According to r2SCAN+rVV10, a film of SrHg(110) on ZrGeTe4(010) has a d_min (film–substrate) of 3.19 Å and an interface dipole potential step ΔV of -1.22 eV.
According to r2SCAN+rVV10, a film of LaNi2(110) on NaInSe2(01-12) has a d_min (film–substrate) of 2.35 Å and an interface dipole potential step ΔV of -2.05 eV.